Within r²SCAN on HSE06 geometries, interstitial H in α-quartz GeO2 (P3121) (charge 0, spin 1/2, about C1 symmetry, nucleus: Ge with 3 O at 1.78 to 1.82 Å, with the most spin) (remark: this charge is never the stable one; the sign means little, as η is near 1) is found to have a quadrupole coupling eQVzz/h of ⁷³Ge of 24.6 MHz.